* trigonal Ti2ZrS5Se (P3m1): rVV10 lowest optical-branch frequency at the BZ center (negative for an imaginary mode) 26.63 cm-1
* monoclinic ScIn3Se4Te2 (Cm): LDA (remark: doubtful: it includes the strain energy of another functional's geometry) formation energy -0.65 eV/atom
* monoclinic La3Y2LuSb3P3 (Cm): r2SCAN atomic volume 28.4 Å3/atom
* triclinic Ag4Ti2S2Te3Se (P1): r2SCAN atomic volume 26.9 Å3/atom